Bi2Sb2Se3Te3 (010) surface (space group #8), 6.3 Å thick layer by PBE+D3 -> VBM depth below vacuum 4.8 eV
GeN4Si2 (010) surface (space group #11), 7.5 Å thick layer by HSE06@PBE -> VBM depth below vacuum 6.7 eV